DFT results

gaseous Ru(CO)4, name: tetracarbonylruthenium by CCSD(T)//ωB97X-D3(BJ) (remark: not checked against measurements) => VIE 8.35 eV, adiabatic ionization energy 7.47 eV, EA_v 1.35 eV, AEA 1.79 eV, E(neutral) − E(anion) at the anion's equilibrium geometry 2.26 eV
aluminum arsenide, RTA solution of the Boltzmann transport equation at 300 K by PBEsol (partly with r²SCAN force constants) + Boltzmann transport (3- and 4-phonon and isotope scattering) => phonon mean free path (MFP) at which cumulative κ reaches 10% of the total 51 nm, phonon mean free path (MFP) at which cumulative κ reaches 50% of the total 300 nm, phonon mean free path (MFP) at which cumulative κ reaches 90% of the total 2500 nm
freestanding (110)-oriented monoclinic ZrO$_{2}$ (P21/c) thin film with a thickness of 8 cation layers, 4 H$_{2}$O(ads) per side per cell, cell area 39 Å² by r²SCAN+rVV10 (remark: not checked against measurements; some molecules are loosely bound and turn easily; sensitive to the arrangement of H) => absolute value of the vacuum-level discontinuity across the film 0.00 eV, ionization energy shift with respect to the bare film (referenced to the bulk band edge, average of both faces) 0.72 eV
a-InGaZnO$_{4}$ (cooling rate 3 K/ps), Ga atom (bonded to 4 O; 3.61 Å from the defect) at an O vacancy holding two H (charge 0; as two H on metals; the missing O was bonded to 1 In, 1 Ga and 1 Zn; nearest metals Zn at 2.1 Å, In at 2.1 Å, Zn at 2.7 Å, Ga at 3.0 Å and Ga at 3.1 Å) by LAK on r²SCAN geometries (remark: such values missed their lab check; a learned potential made the glass) => ⁷¹Ga NMR quadrupolar coupling parameter C_Q 23.4 MHz
gas-phase dissociative ionization e⁻ + SiPh(OMe) → Si(OMe) + Ph⁺ + 2 e⁻ by CCSD(T)//ωB97X-D3(BJ) (remark: not checked against measurements) => thermochemical reaction threshold ΔE(0 K) 11.96 eV
a stack of WS2, MoS2 and WS2 (bottom to top) in AbA CaC AcA stacking, sites lettered from the bottom, anions in capitals, strained to a common lattice by rev-vdW-DF2 with spin-orbit coupling (remark: not checked against measurements) => wavefunction weight on layer 2 from the bottom at the conduction band edge E$_{c}$ 72 %, wavefunction weight on layer 3 from the bottom at the conduction band edge E$_{c}$ 12 %
gaseous AgCl(N2), name: chloro(dinitrogen)silver by ωB97M-V//ωB97X-D3(BJ) (remark: not checked against measurements) => VIE 9.77 eV, adiabatic ionization energy 9.68 eV, AEA (anion consists of loosely bound fragments) 1.03 eV, vertical detachment energy of the anion (weakly bound fragments) 1.56 eV
copper [Fm$\bar{3}$m], freestanding 0.72 nm (100) film, slab of 4 atomic layers, ordered Cl adlayer (7.8 atoms/nm²) on the top surface, 300 K, transport along [001] by r²SCAN (remark: not checked against measurements) => ballistic electrical conductance per unit width with a rigid -0.2 eV shift of the Fermi level 6.80 G₀/nm, ballistic electrical conductance per unit width with a rigid -0.1 eV shift of the Fermi level 7.09 G₀/nm, ballistic electrical conductance per unit width with a rigid +0.1 eV shift of the Fermi level 5.86 G₀/nm, ballistic electrical conductance per unit width with a rigid +0.2 eV shift of the Fermi level 5.36 G₀/nm
amorphous oxide with a metal composition of In:Ga:Zn = 5:1:6, O atom (bonded to 2 In, 1 Ga and 1 Zn; 2.88 Å from the defect) at an O vacancy holding one H (charge +1; as H on metal; the missing O was bonded to 3 In; nearest metals In at 2.1 Å, In at 2.3 Å, In at 2.6 Å, In at 2.9 Å and In at 3.3 Å) by r²SCAN (remark: not checked against measurements; a learned potential made the glass; without the cell's charged background, about 0.2 eV higher per unit of positive charge; with the core hole its sign may differ) => O 1s XPS binding energy shift (initial-state approximation) referenced to the mean of all O sites in the defect-free film 0.76 eV, O 1s binding energy shift in the initial-state approximation, relative to the same atom without the defect 0.12 eV
MoF$_{6}$ adsorbed on the clean β-Mo$_{2}$N(001) surface, 0.69 intact molecules per nm² by r²SCAN+rVV10 (remark: this method missed its lab check; partly dissociated, with a bond stretched by over 18%; the surface is metastable, as it has a lower form) => ΔE$_{ads}$ (negative means binding) -4.58 eV
otherwise H-covered Si(001)-2×1, reaction AsH3(g) → AsH2* + H* (dissociative adsorption; AsH2 goes to the Si atom and H to the Ge atom) at the two atoms of one dimer (bare Si and bare Ge), 2.36 nm² cell by ωB97M-V//r²SCAN+rVV10 (remark: not checked against measurements) => E$_{ads}$ before reaction (negative = bound) -0.94 eV, reaction energy from separated reactants to product -2.36 eV
amorphous oxide with a metal composition of In:Ga:Zn = 2:2:1, Zn atom (neighbours O at 1.95, 1.98, 2.02 and 2.10 Å; nearest metal Ga at 2.97 Å; 3.84 Å from the defect) at interstitial H (charge +1; as a hydroxyl; nearest metals Ga at 2.4 Å, In at 2.5 Å, Ga at 2.5 Å, Zn at 2.6 Å and Ga at 2.9 Å) by HSE06 ΔSCF on r²SCAN geometries (remark: not checked against measurements; a learned potential made the glass; without the cell's charged background, about 0.2 eV higher per unit of positive charge) => Zn 2p XPS binding energy shift vs. the mean over Zn atoms in the defect-free film 0.72 eV
single layer of In$_{2}$S$_{3}$ adopting an α-In$_{2}$Se$_{3}$-type lattice, biaxial strain ε = +2%, relaxation started from a polar configuration, tetrahedrally coordinated metal below and octahedrally coordinated metal above by PBEsol with spin-orbit coupling (remark: not checked against measurements) => VBM energy at 0.38 of the Γ→M path referenced to the vacuum level above -7.094 eV, Γ-valley conduction band edge E$_{c}$ relative to the vacuum level on the upper side -6.007 eV
interstitial H near the interface of HfO$_{2}$/SiO$_{2}$ on Si(110), 0.1 Å into the amorphous SiO2 from interface 3, the second interface of SiO2 with HfO2, bonded to 1 O at charge +1, bonded to 2 Hf at charge -1, Fermi level at the VBM of Si, against H2 molecules by HISS (remark: one site in one model; not checked against measurements) => formation energy of the defect with charge q = +1 -0.16 eV, formation energy of the defect with charge q = 0 2.45 eV, formation energy of the defect with charge q = -1 2.48 eV
CH$_{2}$CO* → CH$_{2}$* + CO* on Si-terminated RhSi(011) (MnP-type, b < a < c) by harmonic transition-state theory on r²SCAN+rVV10//rev-vdW-DF2 (remark: the same calculation in rev-vdW-DF2 missed its lab check on barriers) => log₁₀ of the forward rate constant k$_{f}$ (s⁻¹) at 200 °C 2.3, log₁₀ of the forward rate constant k$_{f}$ (s⁻¹) at 300 °C 4.4, log₁₀ of the forward rate constant k$_{f}$ (s⁻¹) at 400 °C 5.8, log10 of the backward rate constant in site⁻¹ s⁻¹ at 300 °C and unit coverages 6.0, log10 γ at 300 °C, γ = reaction probability per gas-surface collision 0.0
reaction 6 Al(CH3CH(CH2)CH3)3(g) + 1/2 [ScCl3]2(g) → Al3Sc(s) + 3 Al(CH3CH(CH2)CH3)2Cl(g) + 12 CH3C(CH2)CH3(g) + 6 H2(g) by RPBE//rev-vdW-DF2 (remark: this method missed its lab check, putting depositions too far uphill) => ZPE-uncorrected reaction energy (electronic energies only) 5.37 eV, Gibbs reaction energy at 200 °C, all gases at 1 bar each -6.55 eV, Gibbs reaction energy at 300 °C, all gases at 1 bar each -8.67 eV, Gibbs reaction energy at 400 °C, all gases at 1 bar each -10.79 eV